Simulation summary

Calculations on Zn2SiO4-II with G0W0 from r2SCAN (with r2SCAN's spin-orbit coupling added) yield a computed spin-orbit-corrected G0W0 minimum direct gap of 5.82 eV and a lowest direct bandgap relative to the fundamental bandgap (one-shot GW with spin-orbit interaction) of 0.10 eV.